Calculated properties

Calculations on praseodymium scandium rhodium oxide (Pr₂ScRhO₆) (space group P2₁/c) with r2SCAN meta-GGA (remark: 4f moments left out) yield a magnetization M of 0.00 μ_B/atom.
With HSE06+D3, we obtain for indium aluminum telluride (InAlTe₂) (space group I4/mcm) an atomic volume of 28.1 Å³ per atom.
Calculations on strontium calcium tin selenide (Sr₂Ca₂SnSe₅) (space group C2) (gap: G0W0) with G₀W₀@r²SCAN yield a theoretical lowest direct QP bandgap (G0W0, before subtracting the exciton binding energy) of 2.72 eV.
With r2SCAN meta-GGA, we obtain for Lu2OsPt (space group Fm-3m) a magnetization M of 0.00 μ_B/atom.
Calculations on SnPo (space group Pnma) with vdW-DF-cx yield a magnetization M of 0.00 μ_B/atom.
With DFT (PBEsol), we obtain for ScAsTe (space group P4/nmm) a ρ_ph(300 K) along the most conductive axis of 22.92 μΩ·cm, a ratio of the largest to the smallest principal resistivity of 3.77, a phonon contribution to the electrical resistivity at 77 K (Ziman formula) of 5.26 μΩ·cm, a phonon-limited (1/ρ)(dρ/dT) at T = 300 K of 0.35 % per K, an electron mean free time in the Drude model at 300 K of 6.5 fs and an unscreened plasma energy ħω_p calculated with the PBEsol functional of 4.98 eV.
Calculations on copper phosphide (CuP₂) (space group P2₁/c) with r2SCAN meta-GGA yield an E_form of -0.17 eV/atom. Experimentally, it has a formation enthalpy of -29 kcal/mol, or -0.419 eV/atom (298 K).
Calculations on AcTe₂S (space group Cmcm) with r²SCAN+rVV10, from the optical spectrum yield a Drude plasma frequency of 6.40 eV.
With HSE06 hybrid DFT, we obtain for Sc(CN₂)F (space group C2/m) an E_form of -1.65 eV/atom.
With r2SCAN meta-GGA, we obtain for calcium palladium arsenide (CaPd₂As₂) (space group I4/mmm) a highest zone-centre vibrational wavenumber excluding the longitudinal-optical (LO) shift of 242 cm-1, a min. optical phonon freq. of 41 cm-1 and a Ca vibrational wavenumber (in phase with its own images) of 137 cm-1.
Calculations on Ba₄PtCd₃ intermetallic (space group Im3̄m) with r²SCAN+rVV10, for the best-conducting or the mean polarisation yield an energy of the lowest-lying plasmon mode for the most conducting or the mean polarization of 8.11 eV.
With r2SCAN meta-GGA, we obtain for sodium lanthanum copper antimonide (NaLaCu₂Sb₂) (space group P3̄m1) an E_form of -0.66 eV/atom.
Calculations on Hg₂Sb₄O₅Br₄ (space group P2₁/c) with r2SCAN meta-GGA yield an E_form of -1.05 eV/atom.
With r2SCAN meta-GGA, we obtain for RuSeS (space group P2₁3) a magnetization M of 0.00 μ_B/atom.
Calculations on TiO₂(B) (temperature: 300) with Boltzmann equation in r²SCAN yield a lattice thermal conductivity (κ_xx + κ_yy + κ_zz)/3 at 300 K in r2SCAN of 8.7 W/(m K), a lattice thermal conductivity along the least conductive direction at 300 K (BTE, r2SCAN) of 7.35 W/(m K), a ratio of maximum to minimum directional lattice thermal conductivity at 300 K from the Boltzmann transport equation with the r2SCAN functional of 1.47, a mean fractional phonon linewidth at T = 300 K from r²SCAN Boltzmann transport calculations of 2.9 % and a relative coherence contribution to the lattice thermal conductivity at 300 K (BTE, r2SCAN) of 8 %. Measurements on TiO2 (rutile, P42/mnm) find a thermal conductivity of 6.7 W/(m K).
Calculations on ScSeCl (space group Pmmn) with r²SCAN+D4 yield an atomic volume of 24.9 Å³ per atom.
With r²SCAN+rVV10, we obtain for Hg2CdSbF6 (space group P-31m) a theoretical density of 7.62 g/cm3, a decomposition energy ΔE_d (compound minus competing phases) of 165 meV atom⁻¹, an energy of cohesion of 2.97 eV/atom and a density of states at the Fermi energy of 0.09 per eV per atom.
With DFT (PBEsol), we obtain for Sc2RhIr (space group Fm-3m) a theoretical energy gap of 0.00 eV.
Calculations on Ti(N₃)Cl₃ (space group Cm) with r²SCAN+rVV10 yield a theoretical density of 2.46 g/cm3, a decomposition energy ΔE_d (compound minus competing phases) of 336 meV atom⁻¹ and an energy of cohesion of 4.17 eV/atom.
Calculations on Ge₂TeSe (space group P2₁/m) with r²SCAN+rVV10 yield an E_form of -0.14 eV/atom.
With r2SCAN meta-GGA, we obtain for silver copper gallium oxide (AgCu₃Ga₆O₉) (space group P2₁/m) an E_form of -1.60 eV/atom.
With r2SCAN meta-GGA, we obtain for BaNi2Ge (space group P63/mmc) a ρ_ph(300 K) along the most conductive axis of 14.02 μΩ·cm, a ratio of the largest to the smallest principal resistivity of 29.78, a phonon-limited resistivity at 77 K from the Ziman formula (r2SCAN) of 3.92 μΩ·cm, a temperature coefficient of the phonon-limited resistivity at 300 K in r2SCAN of 0.35 % per K, an electron transport lifetime τ_tr at 300 K (Drude model, r2SCAN) of 9.8 fs and a r2SCAN plasma frequency of 4.92 eV.
Calculations on sodium thallium oxide (NaTlO) (space group R3m) with r²SCAN+rVV10 yield a static relative permittivity of 12.7.
With r2SCAN meta-GGA, we obtain for Na₄P₂S₆ (space group C2/m) an atomic volume of 22.7 Å³ per atom.